First-principles data

compound & symmetry & system & functional & remark & a$_{iso}$(¹¹B) [MHz] & dipolar hyperfine coupling T of ¹¹B (A∥ = a$_{iso}$ + 2T) [MHz] \\
\hline
BN & F$\bar{4}$3m, cubic & magnesium–magnesium defect pair (Mg$_{B}$–Mg$_{B}$), charge 0, spin 1, about C2v symmetry, nucleus: B with 4 N at 1.50 to 1.63 Å, 3.44 Å from the atom with the most spin, mean of 2 alike & HSE06 & probably depends on the cell's size; in a test radical the isotropic part was over 25% off the all-electron value & -5.83 & 0.44 \\